{"compound": "R-3 ZnGeO3(0001) with a P-3m1 BaMg2P2(0001) overlayer", "method": "r²SCAN+rVV10", "work of separation per unit area [J/m^2]": 1.43, "shortest interfacial contact distance [Å]": 2.11, "dipole-induced potential shift at the interface [eV]": -0.0364}
{"compound": "Cmc21 Sr2Nb2O7(010) with a Fm-3m Pd(100) overlayer, lattice match 2", "method": "r²SCAN+rVV10", "remark": "this method failed a lab check: work of separation", "work of separation per unit area [J/m^2]": 0.856}
{"compound": "Fd-3m CoCr2O4(100) on C2/m Al2O3(100)", "method": "r²SCAN+rVV10", "work of separation per unit area [J/m^2]": 1.14, "shortest interfacial contact distance [Å]": 1.89, "dipole-induced potential shift at the interface [eV]": 0.323}
{"compound": "R-3m As(0001) on P63/m Nb3Se4(10-10)", "method": "r²SCAN+rVV10", "work of separation per unit area [J/m^2]": 0.929, "shortest interfacial contact distance [Å]": 2.62, "contact potential difference V_CPD [eV]": 1.03}